Computed values

We ran r2SCAN on a Ga–Sn defect pair (Ga_As–Sn_Ga) in ZB GaAs (remark: Ga_As–Sn_Ga(-1) can rearrange into a lower defect) and found that its E_rel (lowest found at r = 4.7 Å, q = -1, zero at the nearest pair) is 0.59 eV. We ran r2SCAN on a La–Lu defect pair (La_Hf–Lu_Hf) in monoclinic HfO2 [#14] and found that its E_rel (lowest found at r = 4.54 Å, q = -2, zero at the nearest pair) is -0.04 eV. We ran r2SCAN on an Al–B defect pair (Al_Ga–B_Ga) in wurtzite GaN [#186] and found that its E_rel (lowest found at r = 4.5 Å, q = 0, zero at the nearest pair) is -0.06 eV. When a Ge–Nb defect pair (Ge_Zr–Nb_Zr) in monoclinic ZrO2 is calculated with r2SCAN, the E_rel (lowest found at r = 4.56 Å, q = +1, zero at the nearest pair) is 0.22 eV. We ran r2SCAN on a B–N defect pair (B_Si–N_C) in 3C-SiC [#216] and found that its E_rel (lowest found at r = 3.61 Å, q = 0, zero at the nearest pair) is 0.47 eV. When a B–vacancy defect pair (B_Al–Va_Al) in wurtzite AlN [#186] is calculated with r2SCAN (remark: B_Al–v_Al can rearrange into a lower defect), the E_rel (lowest found at r = 4.37 Å, q = -3, zero at the nearest pair) is 0.34 eV.